Formula	Symmetry	Case	Theory	Remark	Electron work function [eV]
orthorhombic Y<sub>3</sub>Cu<sub>2</sub>	Cmmm	(100) facet, 4.4 Å thin film	MS0	-	3.0
rhombohedral CoNi<sub>2</sub>Cu	R-3m	(11-20) facet, 7.4 Å thin film	HSE06	-	4.1
tetragonal Ti<sub>2</sub>CuH<sub>2</sub>	I4/mmm	(100) facet, 6.2 Å thin film	r2SCAN	-	4.0
orthorhombic WReSSe<sub>3</sub>	Pmn2<sub>1</sub>	isolated sheet, 2 monolayers	HSE03+SOC	doubtful: the cells may differ in a second way, such as a distortion that only some of them made, so their differences needn't come from the stated change	4.4
tetragonal TiAl<sub>8</sub>	I4/mmm	(100) facet, 8.6 Å thin film	LDA	-	4.0
half-Heusler ZrRuSb	-	(110) facet, 11.1 Å thin film	HSE06	-	3.9
rhombohedral Ti<sub>2</sub>SnN	R3m	(11-20) facet, 7.7 Å thin film	LDA	-	3.8
FeCo5Zn2	I4/mmm	(100) surface, 7.9 Å film	PBEsol	-	4.9
tetragonal MnGaGe	I4/mmm	(001) facet, 23.0 Å thin film	PBEsol	-	4.8
tetragonal Zr<sub>8</sub>Au	I4/mmm	(001) facet, 4.2 Å thin film	r2SCAN	-	3.7
NbNiAs	-	thin (100)-oriented layer, around 9 angstroms thick, outermost arsenic swapped out for antimony	HSE06	-	4.8
rhombohedral MgAg<sub>4</sub>Al<sub>2</sub>	R-3m	(0001) facet, 20.8 Å thin film	WC	-	4.0
monoclinic Mg<sub>8</sub>In<sub>3</sub>	C2/m	(100) facet, 9.6 Å thin film	PBEsol	-	3.7
Ti2FeIn	-	(110) film, about 8 Å thick (on the ordered crystal's own axes)	PBEsol	-	4.5
orthorhombic FeP<sub>4</sub>	C222<sub>1</sub>	(001) facet, 10.9 Å thin film	r2SCAN	-	5.4
tetragonal SrScAs	P4/nmm	(100) facet, 6.4 Å thin film	PBEsol	-	3.1
tetragonal Ti<sub>3</sub>Sn	I4/mmm	(100) facet, 8.0 Å thin film	r2SCAN	-	4.1
tetragonal AuAl<sub>8</sub>	I4/mmm	(001) facet, 8.0 Å thin film	PBEsol	-	4.5
NbRh	-	thin (001)-oriented layer, around 11 angstroms thick, outermost niobium swapped out for zirconium	PBEsol	-	4.1
HfPd4Zn5	P4/mmm	(110) surface, 4.4 Å film	PBEsol	-	4.5
cubic Cr<sub>2</sub>CoGe	F-43m	(110) facet, 8.1 Å thin film	PBEsol	doubtful	4.7
tetragonal ZrNb<sub>2</sub>N	P4/nmm	(100) facet, 9.8 Å thin film	PBEsol	-	3.5
tetragonal Zr<sub>2</sub>PdAl	P4/mmm	(110) facet, 8.5 Å thin film	HSE12s	-	3.8
tetragonal LaRh<sub>2</sub>SbAs	P4/nmm	(100) facet, 4.4 Å thin film	vdW-DF-C09	-	3.8